Crystal; Symmetry; Case; Theory; Result
Nb₁₆CuPt; Cmmm, no. 65; biaxially strained by +2.4% in the (010) plane; PBEsol; "electronic density of states near the Fermi level (within about 0.4 eV) 0.975 states/eV per atom; elastic strain energy 13.01 meV per atom; avg. in-plane stress (+ = tension) 4.785 GPa"
TaV₃Cu₂; P1̄, no. 2; -; PBEsol; "electronic density of states near the Fermi level (within about 0.4 eV) 0.883 states/eV per atom; energy difference ΔE with respect to the Amm2 ordered configuration 2.804 meV per atom"
ZrNb₂Si₂C₅; P3m1, no. 156; P3m1 ordering, 20% unlike pairs; r2SCAN; electronic density of states near the Fermi level (within about 0.4 eV) 0.272 states/eV per atom
CaCoRuSiGe; P4mm, no. 99; -; vdW-DF2; electronic density of states near the Fermi level (within about 0.4 eV) 0.735 states/eV per atom
LaMn₂Ge₂N; Cmmm, no. 65; -; r2SCAN; "electronic density of states near the Fermi level (within about 0.4 eV) 0.465 states/eV per atom; maximum local spin moment 2.925 μ_B"
UAuSb₂; P4/nmm, no. 129; biaxially strained by +3% in the (001) plane; HSEsol; electronic density of states near the Fermi level (within about 0.4 eV) 0.472 states/eV per atom
Mg₃Zr₂TaZn₃Sn₃; P1̄, no. 2; P1̄ ordering, 44% unlike pairs; r2SCAN; "electronic density of states near the Fermi level (within about 0.4 eV) 0.410 states/eV per atom; energy relative to the P1̄ ordering with 67% unlike pairs -3.867 meV per atom"
Rh₂AgGe; Pm3̄m, no. 221; -; optB88-vdW; electronic density of states near the Fermi level (within about 0.4 eV) 0.548 states/eV per atom